First-principles data

rev-vdW-DF2 gives adsorbed Al(CH3)2 on RhAl(110) (mixed Al/Rh termination, Cl precoverage 5.9 nm⁻²) (1.01 nm² cell) (remark: this method missed its lab check on clean surfaces) a formation energy with Al(s), CH4(g) and H2(g) as reference states of -0.20 eV and an adsorption energy difference from the bare surface (positive if weaker) of -0.08 eV. transition-state theory with Eckart tunneling on PBE0-D3(BJ)//ωB97X-D3(BJ) predicts that the gas-phase abstraction Ni(dmap)2 + CH3 → Ni(CH3N(CH2)CH2CH(CH3)O)(dmap) + CH4 (dmap: 1-dimethylamino-2-propoxide) (remark: not checked against measurements; spin-contaminated) has a log10 k at 100 °C (high-pressure limit, k in cm³ molecule⁻¹ s⁻¹) of -16.8, a log10 k at 200 °C (high-pressure limit, k in cm³ molecule⁻¹ s⁻¹) of -16.1, a log10 k at 300 °C (high-pressure limit, k in cm³ molecule⁻¹ s⁻¹) of -15.6 and a log10 k at 400 °C (high-pressure limit, k in cm³ molecule⁻¹ s⁻¹) of -15.2. r2SCAN with a full core hole predicts that an O atom (neighbours Zn at 1.97 Å (which has 5 O), Ga at 1.97 Å (4 O), In at 2.19 Å (3 O), In at 2.22 Å (6 O); 3.6 Å from the defect) at an O vacancy (charge 0; the missing O was bonded to 3 In; nearest metals In at 1.5 Å, In at 2.3 Å, In at 2.8 Å, In at 3.8 Å and In at 3.9 Å) in a-In–Ga–Zn–O with cation ratio In:Ga:Zn = 4:1:1 (remark: such values missed their lab check; a learned potential made the glass; includes a lasting rearrangement of the glass) has a defect-induced shift of the same atom's O K-edge onset of 0.50 eV and a ΔE_centroid (O K-edge XAS, relative to the same atom without the defect) of 0.13 eV. harmonic transition-state theory on RPBE//rev-vdW-DF2 predicts that the reaction Ru(PF3)5* → Ru(PF3)4* + PF3* on Ru(0001) precovered with 1.9 PF3 per nm² (1.59 nm² cell) (remark: the saddle is mainly another motion than the bond's breaking; may be too fast, as any rise to the separated fragments isn't counted; further bonds break past the saddle; the reactant is unbound in this method, so this means little) has a base-10 logarithm of the forward reaction rate constant in s⁻¹ at 200 °C of -6.2, a base-10 logarithm of the forward reaction rate constant in s⁻¹ at 300 °C of -3.2 and a base-10 logarithm of the forward reaction rate constant in s⁻¹ at 400 °C of -1.1. HSE06 (relaxed in HSE06) + transition-state theory with r2SCAN prefactors predicts that interstitial H in amorphous In-Mg oxide (In:Mg = 5:1) (mean over samples) (remark: a learned potential made the glass; the activation energy is too high, to judge by measurements on In-Ga-Zn oxides) has an activation energy of diffusion for the defect in the +1 charge state, 100–400 °C of 1.22 eV. rev-vdW-DF2 gives an ordered monolayer of the sulfonic acid C8H18O3S (R-SO3H → RSO3* + H*, R = octyl, H* on a surface anion) on adsorbate-free wurtzite-structure ZnO(10-10) (2.39 molecules per nm², 2 per cell) (remark: this kind of calculation missed its lab check; such changes were mostly too negative) a ΔΦ (vacuum level shift, no band bending) of 0.25 eV. DFT-r2SCAN gives an O atom (bonded to 1 In, 2 Ga and 1 Zn; 3.07 Å from the defect) at interstitial H (charge +1; as a hydroxyl; nearest metals Ga at 2.4 Å, Ga at 2.4 Å, Zn at 2.6 Å, Zn at 2.7 Å and In at 2.8 Å) in a-In–Ga–Zn–O with cation ratio In:Ga:Zn = 1:2:1 (remark: such values missed their lab check; a learned potential made the glass) a C_Q(¹⁷O) of 1.15 MHz and a η_Q of 0.56. DFT-r2SCAN gives an O atom (bonded to 3 Ga; 2.49 Å from the defect) at interstitial H (charge -1; as H on metal; nearest metals Ga at 1.7 Å, In at 1.9 Å, Ga at 2.9 Å, Ga at 3.0 Å and In at 3.5 Å) in amorphous InGaO_x (In/Ga = 1/1) (remark: such values missed their lab check; a learned potential made the glass; usually not the lowest form at this charge) a C_Q(¹⁷O) of 4.85 MHz and a η_Q of 0.46. DD-PBE0 on HSE06 geometries gives a Be–Ti defect pair (Be_Al–Ti_Al) in wurtzite aluminium nitride (P6_3mc) (charge +1, spin 1/2, about Cs symmetry, nucleus: N with 4 Al at 1.89 Å, 2.89 Å from the atom with the most spin) a ¹⁴N Fermi contact hyperfine constant of 3.48 MHz, a dipolar hyperfine coupling T of ¹⁴N (A∥ = A_iso + 2T) of 2.55 MHz, a ¹⁴N nuclear quadrupole coupling constant of 0.22 MHz and a spin density integrated over the atom's Voronoi cell of 0.044 electrons. transition-state theory on r2SCAN+rVV10 predicts that the reaction H* + H* → H2(g) (recombinative desorption) at neighbouring atoms of two dimers in one row (Ge-H and Sn-H) on H-covered Ge(001)-2×1 (2.56 nm² cell) (remark: this method missed its lab check on barriers) has a log10 of k in 1/s for the activated step at a temperature of 300 °C of 2.1, a log10 of k in 1/s for the activated step at a temperature of 400 °C of 3.8 and a log10 of k in 1/s for the activated step at a temperature of 500 °C of 5.0. B3LYP-D4/C-PCM predicts that Si-H bond breaking of SiH(GeH3)2-H, modeling SiGe, by HF together with H3O⁺ in aqueous medium (3 further explicit waters, etchant at 1 mol/L, its parts already together, direct path with no adduct) (remark: this method missed its lab check) has a Gibbs free energy increase at 25 °C between the two points that define the ωB97M-V barrier of 114.3 kJ/mol. DFT-r2SCAN predicts that the Sb–vacancy pair moving on the N sublattice in AlTiN2 (I4_1/amd) (an ordered alloy) has a Bader atomic charge of antimony in the transition-state configuration of -1.53 e, a local magnetic moment on Sb in the transition state of 0 Bohr magnetons, a relaxation volume at the saddle point of 28.8 Å3, a minimum Sb-Al distance at the transition state of 2.34 angstrom, a minimum Sb-Ti distance at the transition state of 2.44 angstrom and a minimum Sb-N distance at the transition state of 2.84 angstrom. optB86b-vdW gives a bilayer of GaSe-type GaInS2 (S-Ga-In-S from the bottom) on HfSe2 in AbC AccA stacking (sites lettered from the bottom, anions in capitals, strained to a common lattice) (remark: not checked against measurements) a Δφ (electrostatic potential in vacuum, above minus below) of -336.8 mV, an interlayer shear mode frequency in the rigid-layer approximation of 14.4 1/cm and a rigid-layer LBM frequency of 28.2 1/cm. r2SCAN+rVV10 gives Ce-substituted perovskite BaTiO3 (1 Ce on Ti sites per 8 formula units) (stress-free, space group R3m, pseudocubic axes a ≤ b ≤ c) (remark: this method missed its lab check; the cell is polar, so this may be a frozen ferroelectric's response) a soft-mode frequency ω_s in the a direction of 161 1/cm, a frequency of the soft mode polarized along b of 161 1/cm, a soft phonon frequency for polarization along c of 161 1/cm, a soft-mode fraction of the ionic dielectric constant along a of 0.22, a soft-mode fraction of the ionic dielectric tensor component ε_ion,bb of 0.22 and a fractional soft-mode contribution to ε_ion along c of 0.22. DFT-HSE06 gives monoclinic P21/c HfO2 co-doped with Sc (9.38%) and V (9.38%) on the cation sublattice (stress-free, one quasi-random Hf26Sc3V3O64 cell) an average low-frequency dielectric constant at constant strain of 20.8, a minimum principal value of the static relative permittivity tensor at fixed strain of 15.4, a middle eigenvalue of the static dielectric tensor at fixed strain of 21.6 and a largest principal static dielectric constant at fixed strain of 25.3. LAK on r2SCAN geometries gives an O atom (bonded to 2 Ga and 2 Zn; 3.75 Å from the defect) at interstitial H (charge -1; as a hydroxyl; nearest metals Zn at 2.4 Å, Zn at 2.5 Å, Ga at 2.6 Å, Zn at 2.7 Å and Ga at 3.2 Å) in amorphous GaZnO_x (Ga/Zn = 1/2) (remark: such values missed their lab check; a learned potential made the glass; the structure isn't a minimum in HSE06; metals trap two of the electrons, and in HSE06 such forms are almost never as stable as charge +1; includes a lasting rearrangement of the glass) a C_Q(¹⁷O) of -2.92 MHz.